Computed values

formula; symmetry; system; functional; remark; result
post-reaction complex for the gas-phase ligand metathesis WF₆ + AlH₃ → WHF₅ + AlH₂F; -; total electron spin 0; ωB97X-D3(BJ); -; "Mayer bond order (MBO) of the additional F–Al bond linking the reactants 0.70; total Hirshfeld charge of the reactant 1 fragment -0.34 e"
Al(CH₃)Cl(ads) → AlCl(ads) + CH₃(ads) on mixed-terminated (Al/Ni) NiAl(110); -; -; rev-vdW-DF2; this method puts whole depositions too far uphill; reaction energy for separately adsorbed reactants and products 0.58 eV
hexagonal BN; -; aluminum in an interstitial position, μ_i = μ_i(pure element) for every species; HSE06; "a lower state may be missing; not checked against measurements"; "ΔH_f (E_F = E_VBM + E_g/2) 5.27 eV; defect charge state q (E_F at midgap) 1 e; E_f(q = +3, E_F = E_VBM) -0.80 eV; E_f(q = +1, E_F = E_VBM) 2.51 eV; E_f(q = 0, E_F = E_VBM) 6.66 eV; E_f(q = -1, E_F = E_VBM) 11.14 eV"
elementary step CO* -> C* + O* on the Mo(110) surface; -; -; rev-vdW-DF2; this method missed its lab check; "forward barrier E_a,fwd, referenced to the adsorbed reactant 0.83 eV; TS energy vs. gas-phase reactant -1.14 eV"
Si(OH)F-Si + HF₂⁻ reaction in water (Si–Si cleavage, (100)-like edge of the H-capped Si10 cage); -; extra explicit waters: 3, etchant: 1 M, mechanism: associative; ωB97M-V/C-PCM//B3LYP-D4; this method missed its lab check; "free energy of the pre-reaction complex with respect to the isolated reactants at 25 °C 18.2 kJ mol⁻¹; Gibbs energy of activation Δ‡G for TS1 measured from the isolated reactants (formation of the Si-F bond, 25 °C) 24.8 kJ mol⁻¹; Gibbs free energy of the first intermediate (adduct) relative to the separated reactants at 25 °C 11.9 kJ mol⁻¹; ΔG(separated reactants → TS2) for Si–Si bond cleavage at 25 °C 26.5 kJ mol⁻¹; ΔG of the second intermediate vs. separated reactants (bond broken, new group bound to the center, 25 °C) 21.3 kJ mol⁻¹; Gibbs free energy of TS3 (H transfer) relative to the separated reactants at 25 °C 25.5 kJ mol⁻¹"
Co(iPr-amd)2 adsorbed on Si-terminated CoSi2(111) precovered with 16.1 Si per nm²; -; 1.49 nm² cell, iPr-amd: N,N'-diisopropylacetamidinate; r2SCAN+rVV10//rev-vdW-DF2; "the same calculation in rev-vdW-DF2 missed its lab check on clean surfaces; may be bound too weakly, as this method favours another spin; it binds differently on the clean surface"; change in adsorption energy relative to the clean surface (positive = weaker binding) 1.44 eV
Ru; -; complex of a substitutional aluminum impurity and a vacancy, in the lowest-energy configuration along its migration path; RPBE; "a rival form or path lies close; the same calculation in PBEsol missed its lab check"; "lowest principal value of the force dipole tensor (positive when it dilates the crystal) -7.1 eV; median of the three elastic dipole tensor eigenvalues (positive when the crystal tends to expand) -6.9 eV; highest principal component of the elastic dipole tensor, P_max (positive for expansion of the host) -2.9 eV"
a-Al₂O₃; -; reaction Al-O + NH3 → Al-NH2 + H-O of one molecule with one Al-O bond, lowest among the bonds of this kind examined; PBE0-D3(BJ) on r2SCAN+rVV10 geometries; "barely checked against measurements; a learned potential made the glass; probably about 0.2 eV too low, to judge by coupled cluster on molecules; the search is unsure in glasses with a metal; the molecule may have easier ways to react; includes a lasting rearrangement of the glass"; transition-state energy relative to the gas-phase molecule and pristine glass 0.27 eV
bare W(110); -; reaction Hf(NMe2)4 → Hf(NMe2)3* + NMe2* (Hf(NMe2)4 = tetrakis(dimethylamido)hafnium), 1.13 nm² cell; r2SCAN+rVV10; "this method missed its lab check on barriers; a higher saddle may lie on the way"; "energy barrier with respect to the adsorbed state 0.43 eV; transition-state level, with the zero of energy at the separated reactants -3.58 eV"
gas-phase reaction [Nb(OH)5]2 → 2 Nb(OH)5; -; -; a collision-limit estimate on r2SCAN-D4//PBE0-D3(BJ); not checked against measurements; "log10 of the upper-bound first-order rate constant (s⁻¹) in the high-pressure limit at 200 °C 6.9; log10 of the upper-bound first-order rate constant (s⁻¹) in the high-pressure limit at 300 °C 9.4; log10 of the upper-bound first-order rate constant (s⁻¹) in the high-pressure limit at 400 °C 11.2"
an O vacancy with added NH near the interface of amorphous Al2O3 on amorphous InGa3Zn2O8; -; 0.3 Å into the amorphous InGa3Zn2O8 from interface 1; HSE06; "one site in one model; the passivant doesn't stay bonded at the defect; this method missed its lab check"; isotropic 14N hyperfine splitting constant of the atom bearing the most spin density, in the +2 charge state 20.1 MHz
Pd₂Si; No. 189; vacancy on the palladium sublattice; PBEsol + transition-state theory with r2SCAN vibrations; "the same calculation in r2SCAN missed its lab check on diffusion in compounds; the vibrations may not be converged with the k-points; the crystal distorts easily, so it may depend on the cell; may be far off, as the crystal is nearly unstable"; log10(D_defect,c / cm² s⁻¹) at 300 °C -10.6
adsorbed CH₃C(CH₂)NC(CH₃)NCCH₃ on the Ni-terminated (100) surface of δ-Ni₂Si (axis convention b < a < c); -; -; rev-vdW-DF2; -; "total net Bader charge summed over the adsorbate atoms -0.77 e; work function change upon adsorption at one adsorbate per 1.05 nm² -1.56 eV; maximum harmonic vibrational wavenumber of the adsorbate 3107 cm⁻¹"
gas-phase dissociation MgHEt → MgEt + H; -; -; CCSD(T)//ωB97X-D3(BJ); not checked against measurements; bond dissociation energy at 0 K 2.95 eV
missing oxygen atom in amorphous In-Ga-Zn oxide with In, Ga and Zn in the atomic ratio 2:1:3; -; -; HISS; "a learned potential made the glass; leaves out levels buried in the valence band; some of its traps are shallow in r2SCAN, and may ionise in a larger cell"; inter-site standard deviation of the occupied defect-state Kohn-Sham eigenvalue, charge 0 0.49 eV
single Rh adatom at a close-packed step on the Cu(100) surface; -; -; transition-state theory on r2SCAN+rVV10; "this method missed its lab check on barriers; the adatom is metastable, as it's lower once it enters or rearranges the surface"; "per-path rate constant for adatom hopping on the terrace at 25 °C 0.0013 s⁻¹; per-path rate constant for adatom hopping on the terrace at 100 °C 1.7 s⁻¹; per-path rate constant for adatom hopping on the terrace at 250 °C 5800 s⁻¹; per-path rate constant for adatom hopping on the terrace at 400 °C 540000 s⁻¹"
InGaZnO₄; No. 10; gold-on-gallium substitution, cation-ordered structure, total magnetic moment 0 μB for q = 0 and 1 μB for q = -1; HSE06; -; "(0/-) charge transition level above the VBM 2.52 eV; (0/-) charge transition level below the CBM 0.50 eV"
hexagonal La₂O₃; -; complex of a vacancy on the oxygen sublattice and a vacancy on the oxygen sublattice, charge +1, spin 1/2, on the O site with 6 La at a mean 2.73 Å and the O site with 4 La at a mean 2.39 Å, about Cs symmetry, nucleus: La with 6 O at 2.35 to 2.62 Å, 4.02 Å from the atom with the most spin; r2SCAN on HSE06 geometries; "hardly checked against measurements for such a metal; the orbital term is left out, and may be large; the isotropic part lacks core polarization"; "¹³⁹La isotropic hyperfine coupling constant 171 MHz; b(¹³⁹La) (A∥ = a_iso + 2b) 7.12 MHz"
periodic (111) heterostructure of alternating SrTiO₃ and SrHfO₃ perovskite layers; -; 2 and 2 cation planes in turn, stress-free, space group Pc, pseudocubic axes a ≤ b ≤ c; LDA; "not checked against measurements; omits the quantum motion that keeps real SrTiO3 non-polar"; "average polar displacement of Ti along a 0.015 Å; average polar shift of Ti in the b direction 0.006 Å; avg. Ti polar shift ∥ c 0.006 Å; ionic polarization calculated from formal charges 0.3 μC cm⁻²"
Si; -; calcium in an interstitial position, ground-state configuration in each charge state; DD-r2SCAN; -; "lowest eigenvalue of the elastic dipole tensor in charge state +1, with the Fermi level at the VBM (positive for lattice expansion) 13.1 eV; second-largest principal value of the elastic dipole tensor P_ij at q = +1 with the Fermi level at the valence band edge (positive sign for expansion) 13.4 eV; elastic dipole tensor, max. principal value (q = +1, E_F at VBM, > 0 for expansion) 13.4 eV"
amorphous mixed oxide of indium, gallium and zinc in the atomic proportions 5:1:3; -; Zn atom (bonded to 4 O at 1.91 to 2.02 Å), melt-quench model no. 1, without defects; r2SCAN with semicore states; "such values missed their lab check; a learned potential made the glass"; C_Q (e²qQ/h) of ⁶⁷Zn 24.6 MHz
gas-phase dissociative electron attachment e⁻ + Ta(NtBu)(NH2)3 → Ta(NtBu)(NH2)2⁻ + NH2; -; -; r2SCAN-D4//ωB97X-D3(BJ); not checked against measurements; 0 K thermochemical threshold energy 3.86 eV
amorphous mixed oxide of indium, gallium and zinc in the atomic proportions 3:1:2; -; Zn atom (bonded to 3 O at 1.86 to 1.96 Å), melt-quench model no. 7, without defects; r2SCAN with semicore states; "such values missed their lab check; a learned potential made the glass"; C_Q (e²qQ/h) of ⁶⁷Zn 50.5 MHz
aqueous equilibrium [Cu(SO4)(H2O)3]⁻ + SO4²⁻ ⇌ [Cu(SO4)2]³⁻ + 3 H2O; -; ligand, in any protonation state: sulfate; ωB97M-V/C-PCM//B3LYP-D4 with no outer waters; the same calculation in ωB97M-V/SMD missed its lab check; lg K for complex formation at 25 °C 4.8